With DFT-r2SCAN, we obtain for hexagonal Li10N3Cl in P-6m2, hexagonal a ΔEf of -0.7 eV/atom.
Calculations on the 99Ru Mössbauer effect in monoclinic RuAcSr2O6 in P2_1/c, monoclinic with DFT-r2SCAN yield a ruthenium isomer shift referenced to metallic ruthenium of 0.04 mm/s, a Mössbauer quadrupole coupling of ruthenium of 0.11 mm/s, a Vzz(Ru) of 1.42 ×10²¹ V/m² and a Ru-site field-gradient asymmetry parameter of 0.99.
Calculations on trigonal ZrFe2Ba3O8 in P-3m1, trigonal with r2SCAN+U yield a hole effective mass mh* in the (001) plane of 32 m0 and a hole eff. mass (c direction) of 2.5 m0.
With DFT-r2SCAN, we obtain for MnNi2Pd6 in C2/m a d ln M/d ln V of 0.28 and a bulk modulus (K) of 167 GPa.